## 3C-SiC [F$\bar{4}$3m, #216], Al–C complex ($\mathrm{Al_{Si}}$–$\mathrm{C_{Si}}$), 3C polytype, charge -1, Cs symmetry, atom: the defect's C, with 4 C as neighbours
DFT-r2SCAN results
Einstein frequency along the stiffest axis (all other atoms fixed): 716 cm⁻¹
single-atom vibrational frequency along the axis of intermediate stiffness with all other atoms frozen: 674 cm⁻¹
single-atom vibrational frequency in the softest direction with all other atoms frozen: 670 cm⁻¹